DFT results

Compound & Space group & System & Method & Remark & Result \\
\hline
intermediate in the aqueous oxidation of the Si-Ge bond of SiH2-Ge on an edge of a ten-atom cage cut from silicon and capped with H, as on a (100) face, with Si elsewhere (a cluster model of SiGe) by HO2⁻ & - & 3 further explicit waters, etchant at 1 mol/L, multistep oxidation; at this point: adduct & ωB97M-V/SMD//B3LYP-D4 & - & Wiberg index of the scissile Si–Ge bond to the leaving group 0.42; net atomic charge of the silicon centre from intrinsic atomic orbitals 0.69 e; partial charge on the leaving germanium from intrinsic atomic orbital analysis -0.36 e; Wiberg index of the Si–O bond just formed 0.51 \\
N1 V2 & P-31m & vacancy-assisted Ga migration, on V's site, paired with a vacancy of V & optB86b-vdW on r2SCAN geometries & not checked against measurements & binding energy of the solute–vacancy pair (positive values mean binding) 0.47 eV \\
Al1 N1 & - & Zr–S complex (Zr_Al–S_N), charge 0, spin 1, about C3v symmetry, nucleus: Al with 4 N at 1.87 to 1.96 Å, 2.76 Å from the atom with the most spin, mean of 3 alike & DD-PBE0 on HSE06 geometries & the isotropic part lacks core polarization & ²⁷Al isotropic hyperfine coupling constant 1.56 MHz; axial part b of the aluminum-27 hyperfine interaction (A∥ = A_iso + 2b) 0.64 MHz \\
Ru-site Bi in amorphous Ru50Ti50 & - & mean over sites & r2SCAN & not checked against measurements; a learned potential made the glass; some hops end in hardly any well; only 2 sites gave a value; sites were chosen for an easy hop of the host's atom & ΔE‡ for the hop into a neighboring Ru vacancy 0.49 eV \\